| Crystal | Space group | System | Functional | Result |
|---|---|---|---|---|
| Mg₄S₃Te | Cm | - | PET-MAD-S 1.6 (machine-learned potential) | average volume per atom 25.2 Å³ per atom |
| RuNiAg2 | R3m | on the lattice of RuNiCu2 | PBE | average DOS within approximately ±0.2 eV of the Fermi level 0.819 states/eV per atom; average band velocity magnitude at E_F 3.850 10⁵ m/s; direction-averaged Drude plasma frequency 5.877 eV; Drude plasma frequency for light polarized in the basal plane 6.365 eV; free-carrier plasma energy in the c direction 4.755 eV; (ρλ)_avg over directions 7.582 10⁻¹⁶ Ω m² |
| W2Mo2S3Se5 | P3m1 | -2% biaxial strain in the (0001) plane | MACE-MPA-0+D3(BJ) (machine-learned potential) | ΔE vs. the undeformed cell 13.12 meV per atom; average in-plane stress (tensile positive) -5.569 GPa |
| K2NiF4-type strontium orthostannate | I4/mmm | ε_biax = -1.2% in the (100) plane | PBEsol | lowest zone-centre optic mode frequency (negative when imaginary) 81.11 cm⁻¹ |